Computed values

NiAs-type PdTe, (10-10)-oriented surface, thickness t = 14.4 Å
functional: DFT-r2SCAN
avg. NN distance r<sub>NN</sub>: 2.765 Å
vertical distance between the film's topmost and bottommost nuclei: 13.05 Å
shortest interatomic distance: 2.740 Å

Rb<sub>2</sub>Cd<sub>2</sub>SSe<sub>2</sub> (C2/m), (110)-oriented surface, thickness t = 4.1 Å
functional: HISS
CBM depth below vacuum: 1.82 eV

Ca<sub>3</sub>V<sub>2</sub>O<sub>8</sub> (C2/m), K replacing Ca (K<sub>Ca</sub>) (site 1 of 2), 16.7% K-doped
functional: DFT-PBEsol
unit cell dimension a: 10.09 Å
unit-cell parameter b: 5.472 Å
unit-cell parameter c: 6.860 Å
average nearest-neighbor distance at the 6-coordinate dopant site: 2.640 Å
lattice volume change on a per-atom basis: 3.703 %

MgSc<sub>2</sub>Pd<sub>4</sub>Sn (R-3m), (11-20)-oriented surface, thickness t = 11.4 Å
functional: DFT-HSE06
density of electronic states g(E) within roughly 0.2 eV on either side of the Fermi level: 0.363 states/eV per atom

TiGe<sub>3</sub>O<sub>8</sub> (Pmmm), Sb replacing Ti (SbTi), 1 out of 4
functional: DFT (LDA)
total magnetic moment per cell: 0.926 μ_B
largest single-site spin moment (m<sub>max</sub>): 0.422 μ_B

NiAl<sub>2</sub>O<sub>4</sub> (I4<sub>1</sub>/amd), Pt replacing Al (PtAl), 1 out of 8
functional: DFT-HSE06
total magnetic moment per cell: 7 μ_B
largest single-site spin moment (m<sub>max</sub>): 1.705 μ_B

SrAuBiSe<sub>3</sub> (P2<sub>1</sub>/m), (110)-oriented surface, thickness t = 10.8 Å
functional: DFT-r2SCAN
avg. NN distance r<sub>NN</sub>: 2.749 Å
vertical distance between the film's topmost and bottommost nuclei: 10.63 Å
shortest interatomic distance: 2.515 Å

Mg<sub>2</sub>ZnO<sub>3</sub> (Cmmm), neutral Mg monovacancy (VMg) (site 3 of 3), 48 atoms/cell
functional: DFT-HSE06
remark: doubtful: the moment doesn't fit the electron count, so bands are partly filled on this k-mesh
calculated widest band gap in the vicinity of the Fermi level: 3.949 eV
calculated HOMO-LUMO gap: 0.000 eV
total magnetic moment per cell: 1 μ_B
largest single-site spin moment (m<sub>max</sub>): 0.107 μ_B

Sc9HfAl2 (P4/mmm), neutral Sc-on-Al antisite, 24-atom cell
functional: vdW-DF-C09
density of electronic states g(E) within roughly 0.4 eV on either side of the Fermi level: 1.400 states/eV per atom

Si<sub>8</sub>P<sub>7</sub>N (Cm)
functional: DFT-HSE06
strong-absorption onset (α = 10 μm⁻¹): 2.287 eV
spectral reflectance at 589 nm: 32.88 %
refractive index at a wavelength of 589 nm: 3.667
absorption index k at 589 nm: 0.268
refractive index at a wavelength of 193 nm: 2.430
absorption index k at 193 nm: 2.641

MoCo<sub>8</sub> (I4/mmm), (101)-oriented surface, thickness t = 12.7 Å
functional: DFT-r2SCAN
remark: doubtful
γ<sub>surf</sub>: 2.64 J m-2

MgY<sub>6</sub>Ru<sub>5</sub> (Immm), (001)-oriented surface, thickness t = 21.6 Å
functional: rev-vdW-DF2
vacuum work function: 3.68 eV